Computed values

When triclinic Cs₂₄Sn₇As₂Te₂₃ (P1, triclinic) is calculated with HSEsol, the E_form is -0.94 eV atom⁻¹.
When tetragonal Mn₄RuSiB₂ (I4/mcm, tetragonal) is calculated with r2SCAN, the E_form is -0.36 eV atom⁻¹.
When Ge3SiTe4 (R-3m) is calculated with r2SCAN+rVV10, the E_form is -0.03 eV atom⁻¹.
We ran LDA on hexagonal Zr₇W₂Ge₂C₈ (P6₃/mmc, hexagonal) and found that its E_form is -0.68 eV atom⁻¹.